Simulation summary

Al3Sc in Pm-3m (L12 structure, under a constant hydrostatic pressure of 8 GPa, in tension along [111], other stresses relaxed, stress and strain counted from the hydrostatic state) was studied in DFT (r2SCAN), where its true stress in tension at 30% strain equals 24.6 GPa, its true stress in tension at 32.5% strain equals 24.4 GPa and its true stress in tension at 35% strain equals 24.0 GPa.

Within RPBE on rescaled PBEsol geometries, the (5 3 $\bar{1}$) face of Rh (rhodium metal) in Fm$\bar{3}$m (unreconstructed, vicinal to (110)) (remark: not checked against measurements) is found to have an E$_{surf}$ of 2.2 J/m2.

The ligand transfer F* + AlF(CH3)2 → CH3* + AlF2(CH3), which hands CH3 to a top Zn atom (originally bonded to 4 F and 1 O) on surface-fluorinated wurtzite ZnO(10$\bar{1}$0), θ(F) = 11.9 nm⁻² (1.34 nm² cell) was studied in HSE06-D3(BJ)//r2SCAN+rVV10 (remark: r2SCAN+rVV10 missed its lab check on barriers; a higher saddle may lie on the way; the surface is metastable, as it has a lower form), where its energy barrier from the adsorbed state equals 0.64 eV, its relative energy of the transition state, with the separated reactants as zero equals -1.05 eV and its reverse activation energy from the adsorbed products equals 1.00 eV.

Within DFT-PBEsol, Ni (nickel) in Fm$\bar{3}$m (in tension along [100], other stresses relaxed) is found to have a strain perpendicular to both the pulling direction and [010] at 1% axial extension of -0.4 %, a strain perpendicular to both the pulling direction and [010] at 2.5% axial extension of -0.9 %, a strain perpendicular to both the pulling direction and [010] at 5% axial extension of -1.6 %, a strain perpendicular to both the pulling direction and [010] at 7.5% axial extension of -2.2 %, a strain perpendicular to both the pulling direction and [010] at 10% axial extension of -2.8 % and a strain perpendicular to both the pulling direction and [010] at 12.5% axial extension of -3.3 %.

Within LDA + Kubo-Greenwood on PBEsol geometries, Sb randomly substituted for Ir in Ir (iridium) in Fm$\bar{3}$m (2.9 per 100 lattice sites, atoms at rest, averaged over directions) is found to have a ρ$_{res}$ of 13.2 micro-ohm cm and a ρ$_{res}$/c (c = defect concentration) of 4.6 μΩ cm per % of sites.

Within DFT (r2SCAN), an O atom (bonded to 3 In and 1 Ga; 3.46 Å from the defect) at an O vacancy holding two H (charge +2; as one H on metal and a hydroxyl; the missing O was bonded to 2 In and 2 Ga; nearest metals Ga at 1.7 Å, In at 2.3 Å, In at 2.4 Å, Ga at 2.6 Å and In at 3.5 Å) in amorphous indium gallium zinc oxide with an atomic ratio of In:Ga:Zn = 3:2:1 (remark: not checked against measurements; a learned potential made the glass; without the cell's charged background, about 0.2 eV higher per unit of positive charge; with the core hole its sign may differ) is found to have an initial-state O 1s core-level shift (CLS) from the mean O binding energy in the defect-free film of -0.31 eV and an O 1s binding energy shift without final-state effects, relative to the same atom in the absence of the defect of 0.32 eV.

held-flat layered hexagonal GaN with As on the anion site at 2.08% occupancy (stress-free, Ga48N47As cell) was studied in r2SCAN+rVV10, where its V/N$_{cation}$ equals 22.75 Å^3 and its ratio of the c to the a lattice parameter equals 1.445.

Pca2₁ ZrO$_{2}$ with 6.25% La on cation sites, compensated by vacancies on 1.56% of O sites (clamped to the polar phase's (001) plane at +1% biaxial strain, in its own lowest orientation, one quasi-random Zr30La2O63 cell) was studied in DFT-PBEsol (remark: not checked against measurements), where its smallest of the three pseudocubic lattice parameters equals 5.054 angstrom, its intermediate pseudo-cubic cell parameter equals 5.127 angstrom and its longest pseudocubic lattice parameter equals 5.337 angstrom.

a V_O–H complex near the o-Hf$_{0.5}$Zr$_{0.5}$O$_{2}$(100)/a-SiO$_{2}$ interface (0.3 Å into the orthorhombic Hf0.5Zr0.5O2 from interface 2) was studied in DFT (r2SCAN) (remark: one site in one model; the passivant doesn't stay bonded at the defect; its depth differs with its charge; this method missed its lab check), where its relaxed O-H bond length, charge +3 equals 0.975 angstrom, its ν̃_harm(O-H), charge state +3 equals 3641 cm^-1, its O-H stretching-mode wavenumber including anharmonicity, charge state +3 equals 3467 cm^-1, its harmonic ν̃(O–D) for defect charge +3 equals 2650 cm^-1 and its O-D stretch frequency including anharmonicity, defect charge +3 equals 2558 cm^-1.

Within r2SCAN on HSE06 geometries, S$_{\mathrm{Ge}}$–Si$_{\mathrm{Ge}}$ in diamond-cubic germanium in Fd$\bar{3}$m (at the measured lattice, charge +1, spin 1/2, about Cs symmetry, nucleus: Ge with 4 Ge at 2.44 to 2.45 Å, 3.92 Å from the atom with the most spin) is found to have a Voronoi spin population of the atom of 0.033 electrons.

Within B3LYP-D4/C-PCM, the aqueous cleavage of the Si-H bond of SiH(SiH3)2-H (a cluster model of silicon) by water (6 further explicit waters, in pure water, associative path) (remark: this method missed its lab check) is found to have a Gibbs free energy rise ΔG (25 °C, between the two barrier-defining points of ωB97M-V) of 123.3 kJ/mol.

Within DFT (r2SCAN), C$_{\mathrm{O}}$–W$_{\mathrm{In}}$ in bixbyite indium(III) oxide (charge +1, on the In site with 6 O at 2.13 to 2.23 Å, atom: W with 1 C at 1.82 Å and 5 O at 1.94 to 2.39 Å, part of the defect) is found to have a ground-state q$_{Bader}$(W) of 2.53 e.

Within r2SCAN ΔSCF on r2SCAN+rVV10 geometries, an O atom (bonded to H and C; donating an H bond to Cl) of intact adsorbed HCOOH on chlorinated ($\bar{1}$11) surface of monoclinic HfO$_{2}$ carrying 2.3 terminal (singly bonded) and 6.9 bridging Cl per nm² (coverage 0.76 per nm²) (remark: its lab check passed, but had no case like this) is found to have an O 1s binding energy (referenced to the vacuum level of the adsorbate-free surface, calibrated to one measured line) of 540.16 eV, an O 1s binding energy shift relative to the substrate peak of 3.11 eV, an initial-state term of ΔE$_{B}$(O 1s) relative to the substrate line of 1.53 eV and a final-state relaxation term in BE(O 1s) − BE(substrate O 1s) of 1.58 eV.

Within G0W0@ωB97X-D3(BJ)//ωB97X-D3(BJ), gaseous guan (name: the neutral radical of the N,N'-diisopropyl-2-dimethylamidoguanidinato ligand) (remark: not checked against measurements) is found to have an ionization energy of occupied level 13, counted from the highest, degenerate levels grouped of 13.9 eV, an ionization energy of occupied level 14, counted from the highest, degenerate levels grouped of 13.9 eV, an ionization energy of occupied level 15, counted from the highest, degenerate levels grouped of 14.4 eV, an ionization energy of occupied level 16, counted from the highest, degenerate levels grouped of 14.7 eV, an ionization energy of occupied level 17, counted from the highest, degenerate levels grouped of 15.1 eV and an ionization energy of occupied level 18, counted from the highest, degenerate levels grouped of 15.4 eV.

Within DFT (r2SCAN), an O atom (bonded to 3 In and 1 Zn; 3.17 Å from the defect) at an O vacancy (charge 0; the missing O was bonded to 2 In and 2 Zn; nearest metals In at 1.5 Å, Zn at 1.9 Å, Zn at 2.4 Å, In at 2.5 Å and Zn at 2.9 Å) in In-Zn-O in the amorphous phase (In:Zn at. ratio 1:2) (remark: such values missed their lab check; a learned potential made the glass; includes a lasting rearrangement of the glass) is found to have a ¹⁷O quadrupolar coupling constant C_Q of -3.62 MHz and an EFG asymmetry parameter η of 0.49.

A Ga atom (bonded to 4 O; 3.73 Å from the defect) at an O vacancy (charge +2; the missing O was bonded to 2 Ga and 1 Zn; nearest metals Ga at 2.0 Å, Ga at 2.1 Å, Zn at 2.5 Å, Ga at 3.6 Å and Zn at 3.7 Å) in Ga-Zn-O in the amorphous phase (Ga:Zn at. ratio 5:1) was studied in HSE06 on r2SCAN geometries (remark: such values missed their lab check; a learned potential made the glass), where its C_Q(⁷¹Ga) equals -20.4 MHz.

Within DFT (r2SCAN), a Zn atom (with a share of the trapped electrons; neighbours O at 2.01, 2.07 and 2.16 Å; nearest metal Zn at 2.44 Å; 1.72 Å from the defect) at an O vacancy (charge 0; the missing O was bonded to 4 Zn; nearest metals Zn at 1.5 Å, Zn at 1.7 Å, Zn at 2.4 Å, Zn at 2.9 Å and Zn at 3.0 Å) in Ga-Zn-O in the amorphous phase (Ga:Zn at. ratio 1:5) (remark: such values missed their lab check; a learned potential made the glass; includes a lasting rearrangement of the glass) is found to have a ⁶⁷Zn quadrupolar coupling constant C_Q of 16.8 MHz and an EFG asymmetry parameter η of 0.79.

a shorted capacitor of wurtzite Al0.67Sc0.33N (0001) between Ti-ended TiN(111) electrodes (8 cation planes thick, ordered alloy with zigzag chains of the rarer cation, rock-salt TiN strained to fit the film, single domain, with Mg in place of all the outermost cations at its top interface, polarized away from the top interface, planes counted from the interface that the polarization points away from) was studied in r2SCAN+rVV10 (remark: not checked against measurements; the electrode is strained by up to 5.6%), where its out-of-plane polar cation–anion displacement δ$_{z}$ in cation plane 7 equals 0.50 angstrom and its out-of-plane polar cation–anion displacement δ$_{z}$ in cation plane 8 equals 0.54 angstrom.

the aqueous reaction Si(OH)(NH2)2(OSiH3) + H2O2 → Si(OH)(NH2)2(OOH) + SiH3(OH) (undissociated molecules at 1 mol/L in pure water, no explicit solvent) was studied in PBE0-D3(BJ)/SMD//B3LYP-D4 (remark: checked against only a few measurements), where its ΔG at 25 °C equals 26.3 kJ/mol.

Within r2SCAN+rVV10, a zero-bias MIM junction of FE HfO$_{2}$(001) (Pca2_1) with W(110) on both sides (8 cation planes thick, bcc W strained to fit the film, abrupt single-domain model, polarization counted from cubic fluorite, with 1 O added for each outermost cation at its top interface, polarized toward the top interface) (remark: not checked against measurements; includes any change in the interface's reconstruction) is found to have an energy relative to the stoichiometric interface (O$_{2}$ reference at 0 K, uncorrected) of -4.13 eV per O added.

Within HSE06 on r2SCAN geometries, an In atom (neighbours O at 2.07, 2.10, 2.27, 2.39 and 2.44 Å; nearest metal Zn at 3.14 Å; 2.1 Å from the defect) with the most spin in its sphere at an O vacancy with one H 2.1 Å away (charge 0; as H on metal; the missing O was bonded to 2 In and 1 Zn; the metals nearest to the vacant site are In at 2.1 Å, In at 2.1 Å, Zn at 2.4 Å, Zn at 3.6 Å and Zn at 3.6 Å) in amorphous InGaZnO4 of low density (5.53 g/cm³) (remark: a learned potential made the glass; the structure isn't a minimum in HSE06; it may ionize in a larger cell; this form is never the stable one in HSE06) is found to have a s-orbital spin population in the atom's PAW sphere of 0.123 electrons, a p-orbital spin population in the atom's PAW sphere of 0.059 electrons and a spin-up minus spin-down d occupation in the atom's PAW sphere of 0.005 electrons.

the gas-phase ion-pair formation e⁻ + RhCp(C2H4) → Rh(C2H4)⁺ + Cp⁻ + e⁻ was studied in CCSD(T)//ωB97X-D3(BJ) (remark: not checked against measurements; some of this molecule's thresholds have a large triples correction), where its thermochemical onset at 0 K equals 8.91 eV.

the reaction WF6* + Zn* → WF5* + ZnF* on W(110) was studied in optB88-vdW//rev-vdW-DF2 (remark: this method puts whole depositions too far uphill; an adsorbed state has a lower form, perhaps behind a barrier), where its surface reaction energy ΔE, each adsorbate in its own cell equals -1.61 eV.

Within HSE06 on r2SCAN+rVV10 geometries, Hf$_{0.25}$Zr$_{0.75}$O$_{2}$ with the monoclinic P21/c structure, Ba acceptors on 3.12% of the cation sublattice, O-site vacancies (1.56%) providing charge compensation (stress-free, one quasi-random Zr24Hf7BaO63 cell) (remark: not checked against measurements) is found to have an offset of the highest occupied level from that of the polar Pca2_1 phase, aligned at the anions of 0.01 eV and a conduction-band-minimum shift from the polar Pca21 phase's value, anion-aligned of 0.00 eV.